formula, symmetry, system, functional, electron affinity χ [eV]
cotunnite-type lead(II) fluoride, -, "(010)-oriented surface, thickness t = 3.9 Å", LAK, 2.1
In₂AlP₂Sb, Imm2, "(010)-oriented surface, thickness t = 4.3 Å", r2SCAN+D4, 3.4